* Rb5AgP2 [P63/mmc], neutral Ag vacancy: r²SCAN vacancy-induced change in total magnetic moment 0.97 μB